Relaxed structures from a DFT study of chd adsorbed on Rh(111) precovered with 6.0 Cl per nm²

They can include metastable forms and reference structures, such as a clean host or a free molecule. Learned potentials proposed many of the starting structures, and made any amorphous part.

A slab (C6Cl6H8Rh64), relaxed in rev-vdW-DF2 with the first 32 atoms held:
84
Lattice="10.7803 0 0 -5.3901 9.336 0 0 0 25" pbc="T T F"
Rh 0 1.556 6
Rh 2.695 1.556 6
Rh 5.39 1.556 6
Rh 8.085 1.556 6
Rh -1.347 3.89 6
Rh 1.347 3.89 6
Rh 4.043 3.89 6
Rh 6.738 3.89 6
Rh -2.695 6.224 6
Rh 0 6.224 6
Rh 2.695 6.224 6
Rh 5.39 6.224 6
Rh -4.043 8.558 6
Rh -1.348 8.558 6
Rh 1.348 8.558 6
Rh 4.043 8.558 6
Rh 1.347 0.778 8.2
Rh 4.043 0.778 8.2
Rh 6.738 0.778 8.2
Rh 9.433 0.778 8.2
Rh 0 3.112 8.2
Rh 2.695 3.112 8.2
Rh 5.39 3.112 8.2
Rh 8.085 3.112 8.2
Rh -1.347 5.446 8.2
Rh 1.347 5.446 8.2
Rh 4.043 5.446 8.2
Rh 6.738 5.446 8.2
Rh -2.695 7.78 8.2
Rh 0 7.78 8.2
Rh 2.695 7.78 8.2
Rh 5.39 7.78 8.2
Rh -1.359 7 10.34
Rh 2.696 0.006 10.356
Rh 5.386 0.003 10.372
Rh 1.349 2.34 10.376
Rh 4.042 2.349 10.419
Rh 6.73 2.345 10.393
Rh 9.422 2.339 10.35
Rh 0.004 4.673 10.36
Rh 2.709 4.664 10.419
Rh 5.392 4.672 10.394
Rh 8.075 4.665 10.407
Rh 1.35 7.005 10.377
Rh 4.047 6.995 10.402
Rh 6.727 7 10.41
Rh 2.68 9.332 10.358
Rh 5.387 9.33 10.353
Rh 5.379 1.546 12.523
Rh -0.007 1.557 12.491
Rh 2.696 1.565 12.549
Rh 8.07 1.575 12.515
Rh -2.72 6.216 12.533
Rh -0.026 6.226 12.507
Rh 2.672 6.234 12.531
Rh -1.364 8.543 12.509
Rh 4.047 8.541 12.527
Rh -1.351 3.893 12.553
Rh 1.355 3.894 12.554
Rh 6.747 3.892 12.644
Rh 5.388 6.234 12.642
Rh -4.043 8.562 12.551
Rh 1.312 8.551 12.582
Rh 4.081 3.914 12.727
Cl 9.267 0.689 14.416
Cl -1.484 6.927 14.439
Cl 1.928 0.498 14.544
Cl 0.039 3.755 14.538
Cl 5.694 0.468 14.594
Cl 1.902 6.961 14.624
C 4.964 3.592 14.749
C 6.435 3.647 14.736
C 5.024 6.071 14.738
C 4.25 4.817 14.751
H 6.901 2.674 14.929
H 4.406 6.955 14.934
H 4.466 2.682 15.094
H 3.215 4.834 15.101
H -2.692 4.867 15.399
H -3.874 6.903 15.392
C 7.025 4.723 15.633
C 6.254 6.052 15.63
H 7.007 4.296 16.655
H 5.877 6.253 16.653

A slab (C6Cl6H8Rh64), relaxed in rev-vdW-DF2 with the first 32 atoms held:
84
Lattice="10.7803 0 0 -5.3901 9.336 0 0 0 25" pbc="T T F"
Rh 0 1.556 6
Rh 2.695 1.556 6
Rh 5.39 1.556 6
Rh 8.085 1.556 6
Rh -1.347 3.89 6
Rh 1.347 3.89 6
Rh 4.043 3.89 6
Rh 6.738 3.89 6
Rh -2.695 6.224 6
Rh 0 6.224 6
Rh 2.695 6.224 6
Rh 5.39 6.224 6
Rh -4.043 8.558 6
Rh -1.348 8.558 6
Rh 1.348 8.558 6
Rh 4.043 8.558 6
Rh 1.347 0.778 8.2
Rh 4.043 0.778 8.2
Rh 6.738 0.778 8.2
Rh 9.433 0.778 8.2
Rh 0 3.112 8.2
Rh 2.695 3.112 8.2
Rh 5.39 3.112 8.2
Rh 8.085 3.112 8.2
Rh -1.347 5.446 8.2
Rh 1.347 5.446 8.2
Rh 4.043 5.446 8.2
Rh 6.738 5.446 8.2
Rh -2.695 7.78 8.2
Rh 0 7.78 8.2
Rh 2.695 7.78 8.2
Rh 5.39 7.78 8.2
Rh -0.007 0.011 10.349
Rh -1.35 2.337 10.345
Rh 2.678 4.673 10.349
Rh 5.389 4.668 10.342
Rh 1.336 2.337 10.352
Rh 4.04 2.334 10.38
Rh 6.74 2.331 10.365
Rh -0.004 4.691 10.431
Rh 8.083 4.661 10.387
Rh -1.347 6.995 10.4
Rh 1.339 7.009 10.4
Rh 4.032 7.014 10.354
Rh 6.732 7.002 10.382
Rh -2.693 9.335 10.397
Rh -0.001 9.331 10.405
Rh 2.677 9.33 10.422
Rh 5.387 1.536 12.54
Rh -0.015 1.57 12.501
Rh 8.098 1.551 12.537
Rh -1.341 3.899 12.547
Rh 4.026 3.882 12.483
Rh 6.742 3.868 12.549
Rh -2.704 6.215 12.539
Rh 2.681 6.23 12.488
Rh 5.394 6.235 12.503
Rh -4.051 8.575 12.546
Rh -1.37 8.561 12.528
Rh 4.053 8.583 12.543
Rh 2.684 1.546 12.555
Rh 1.335 3.872 12.554
Rh 0.004 6.24 12.785
Rh 1.355 8.574 12.8
Cl 3.976 5.449 14.399
H -1.857 8.253 14.393
Cl 9.22 2.519 14.496
Cl 5.767 2.725 14.534
Cl 5.413 8.719 14.545
Cl 1.973 2.623 14.557
Cl 7.274 5.714 14.668
C 1.719 7.708 14.747
C 0.905 6.489 14.788
C -0.502 6.569 14.897
H 2.791 7.611 14.923
H 1.402 5.552 15.048
C 1.103 8.967 14.96
H 7.154 0.469 15.197
H -1.027 5.666 15.213
C -1.177 7.878 15.229
H 4.658 0.633 15.552
C -0.235 8.995 15.65
H -1.949 7.697 15.998
H 0 8.878 16.729

A slab (C6Cl6H8Rh64), relaxed in rev-vdW-DF2 with the first 32 atoms held:
84
Lattice="10.7803 0 0 -5.3901 9.336 0 0 0 25" pbc="T T F"
Rh 0 1.556 6
Rh 2.695 1.556 6
Rh 5.39 1.556 6
Rh 8.085 1.556 6
Rh -1.347 3.89 6
Rh 1.347 3.89 6
Rh 4.043 3.89 6
Rh 6.738 3.89 6
Rh -2.695 6.224 6
Rh 0 6.224 6
Rh 2.695 6.224 6
Rh 5.39 6.224 6
Rh -4.043 8.558 6
Rh -1.348 8.558 6
Rh 1.348 8.558 6
Rh 4.043 8.558 6
Rh 1.347 0.778 8.2
Rh 4.043 0.778 8.2
Rh 6.738 0.778 8.2
Rh 9.433 0.778 8.2
Rh 0 3.112 8.2
Rh 2.695 3.112 8.2
Rh 5.39 3.112 8.2
Rh 8.085 3.112 8.2
Rh -1.347 5.446 8.2
Rh 1.347 5.446 8.2
Rh 4.043 5.446 8.2
Rh 6.738 5.446 8.2
Rh -2.695 7.78 8.2
Rh 0 7.78 8.2
Rh 2.695 7.78 8.2
Rh 5.39 7.78 8.2
Rh 6.731 2.334 10.336
Rh -0.008 0.02 10.362
Rh 2.7 0.001 10.392
Rh 1.346 2.334 10.37
Rh 4.041 2.327 10.395
Rh 9.426 2.33 10.359
Rh -2.683 4.667 10.369
Rh -0.006 4.691 10.375
Rh 2.675 4.664 10.368
Rh 5.389 4.672 10.355
Rh -4.04 7.012 10.361
Rh -1.342 7.004 10.391
Rh 1.355 7.002 10.405
Rh 4.045 7.005 10.387
Rh 0.008 9.327 10.403
Rh 2.682 9.328 10.409
Rh 5.397 1.55 12.548
Rh -0.022 1.554 12.516
Rh 8.049 1.556 12.543
Rh -1.361 3.919 12.513
Rh 1.335 3.9 12.525
Rh 4.027 3.878 12.508
Rh 6.743 3.88 12.491
Rh -2.698 6.238 12.526
Rh 2.715 6.189 12.53
Rh 5.423 6.236 12.526
Rh -4.066 8.599 12.547
Rh -1.364 8.56 12.529
Rh 4.043 8.575 12.539
Rh 2.714 1.55 12.583
Rh -0.026 6.263 12.75
Rh 1.385 8.539 12.798
Cl -0.156 3.181 14.418
H -1.757 8.444 14.409
Cl 6.774 2.515 14.45
Cl 5.232 8.913 14.55
Cl 3.703 4.913 14.574
Cl 6.895 6.023 14.552
C 1.742 7.496 14.713
C 0.812 6.371 14.764
Cl 2.722 1.61 14.881
C -0.582 6.599 14.858
H 2.803 7.291 14.868
H 1.219 5.395 15.027
C 1.27 8.805 14.972
H 7.422 0.205 15.24
H -1.204 5.751 15.151
C -1.111 7.963 15.218
H 4.946 0.648 15.587
C -0.051 8.962 15.667
H -1.899 7.852 15.984
H 0.157 8.798 16.745

A slab (C6Cl6H8Rh64), relaxed in rev-vdW-DF2 with the first 32 atoms held:
84
Lattice="10.7803 0 0 -5.3901 9.336 0 0 0 25" pbc="T T F"
Rh 0 1.556 6
Rh 2.695 1.556 6
Rh 5.39 1.556 6
Rh 8.085 1.556 6
Rh -1.347 3.89 6
Rh 1.347 3.89 6
Rh 4.043 3.89 6
Rh 6.738 3.89 6
Rh -2.695 6.224 6
Rh 0 6.224 6
Rh 2.695 6.224 6
Rh 5.39 6.224 6
Rh -4.043 8.558 6
Rh -1.348 8.558 6
Rh 1.348 8.558 6
Rh 4.043 8.558 6
Rh 1.347 0.778 8.2
Rh 4.043 0.778 8.2
Rh 6.738 0.778 8.2
Rh 9.433 0.778 8.2
Rh 0 3.112 8.2
Rh 2.695 3.112 8.2
Rh 5.39 3.112 8.2
Rh 8.085 3.112 8.2
Rh -1.347 5.446 8.2
Rh 1.347 5.446 8.2
Rh 4.043 5.446 8.2
Rh 6.738 5.446 8.2
Rh -2.695 7.78 8.2
Rh 0 7.78 8.2
Rh 2.695 7.78 8.2
Rh 5.39 7.78 8.2
Rh -0.005 4.67 10.336
Rh 2.695 0.007 10.389
Rh 8.081 0.006 10.366
Rh 1.348 2.338 10.355
Rh 4.05 2.336 10.362
Rh 6.738 2.339 10.394
Rh 9.42 2.344 10.396
Rh -2.701 4.684 10.4
Rh 2.698 4.685 10.37
Rh 5.393 4.677 10.395
Rh -4.04 7.014 10.406
Rh -1.367 6.999 10.412
Rh 1.337 7.004 10.359
Rh 4.058 6.993 10.373
Rh 0.008 9.326 10.363
Rh 5.374 9.327 10.37
Rh -0.02 1.559 12.504
Rh 2.719 1.586 12.53
Rh -1.353 3.905 12.545
Rh 1.337 3.91 12.496
Rh 4.052 3.892 12.516
Rh 6.731 3.887 12.525
Rh -0.022 6.208 12.542
Rh 2.706 6.207 12.514
Rh 4.038 8.55 12.521
Rh -4.072 8.592 12.529
Rh -1.333 8.555 12.536
Rh 1.333 8.55 12.512
Rh 5.41 1.523 12.556
Rh 8.084 1.577 12.582
Rh 5.409 6.189 12.756
Rh -2.693 6.266 12.811
H 6.418 3.611 14.412
Cl 0.149 4.609 14.446
Cl 2.652 7.628 14.417
Cl 3.246 3.001 14.545
Cl 4.895 0.104 14.559
Cl 0.724 0.757 14.563
C -3.43 7.106 14.721
C 5.909 6.867 14.77
Cl 8.138 1.57 14.88
C 5.407 5.547 14.864
H -3.074 8.127 14.871
C -2.536 6.042 14.986
H 5.269 7.71 15.03
C 6.321 4.405 15.225
H 4.36 5.435 15.155
H -1.519 6.332 15.257
H 8.4 3.969 15.606
C 7.713 4.822 15.681
H 5.827 3.777 15.988
H 7.671 5.088 16.758

A slab (C6Cl6H8Rh64), relaxed in rev-vdW-DF2 with the first 32 atoms held:
84
Lattice="10.7803 0 0 -5.3901 9.336 0 0 0 25" pbc="T T F"
Rh 0 1.556 6
Rh 2.695 1.556 6
Rh 5.39 1.556 6
Rh 8.085 1.556 6
Rh -1.347 3.89 6
Rh 1.347 3.89 6
Rh 4.043 3.89 6
Rh 6.738 3.89 6
Rh -2.695 6.224 6
Rh 0 6.224 6
Rh 2.695 6.224 6
Rh 5.39 6.224 6
Rh -4.043 8.558 6
Rh -1.348 8.558 6
Rh 1.348 8.558 6
Rh 4.043 8.558 6
Rh 1.347 0.778 8.2
Rh 4.043 0.778 8.2
Rh 6.738 0.778 8.2
Rh 9.433 0.778 8.2
Rh 0 3.112 8.2
Rh 2.695 3.112 8.2
Rh 5.39 3.112 8.2
Rh 8.085 3.112 8.2
Rh -1.347 5.446 8.2
Rh 1.347 5.446 8.2
Rh 4.043 5.446 8.2
Rh 6.738 5.446 8.2
Rh -2.695 7.78 8.2
Rh 0 7.78 8.2
Rh 2.695 7.78 8.2
Rh 5.39 7.78 8.2
Rh 0.004 0.005 10.362
Rh 2.702 0.011 10.369
Rh 5.38 0.014 10.399
Rh 8.066 0.016 10.398
Rh 1.338 2.331 10.397
Rh 4.048 2.341 10.423
Rh 6.731 2.334 10.389
Rh 9.417 2.332 10.391
Rh 5.398 4.65 10.373
Rh -0.005 4.679 10.368
Rh 2.692 4.655 10.372
Rh 8.085 4.658 10.409
Rh -1.349 7.007 10.355
Rh 1.355 7.012 10.359
Rh 4.039 7.012 10.358
Rh 6.727 6.988 10.367
Rh -0.009 1.511 12.547
Rh -1.315 3.925 12.531
Rh 1.348 3.897 12.538
Rh 4.045 3.879 12.546
Rh -2.703 6.204 12.527
Rh 0.022 6.246 12.524
Rh 2.69 6.247 12.489
Rh 5.405 6.219 12.525
Rh 1.345 8.546 12.533
Rh -4.058 8.55 12.511
Rh -1.354 8.586 12.525
Rh 4.042 8.567 12.525
Rh 2.695 1.564 12.598
Rh 5.389 1.585 12.657
Rh 8.032 1.585 12.673
Rh 6.777 3.903 12.665
Cl 3.972 5.6 14.385
Cl -2.703 7.632 14.417
Cl 0.075 3.962 14.532
Cl 10.274 0.028 14.557
Cl 0.739 7.39 14.558
C 7.154 1.269 14.731
C 8.022 2.394 14.686
C 7.403 3.733 14.708
C 5.712 1.489 14.78
Cl 2.412 1.56 14.872
H 8.135 4.539 14.855
H 7.56 0.299 15.027
H 5.133 0.585 15.006
H 9.05 2.279 15.038
H 4.323 3.09 15.204
C 5.26 2.689 15.606
C 6.307 3.793 15.755
H 5.846 4.788 15.796
H 4.983 2.298 16.603
H 6.833 3.669 16.724
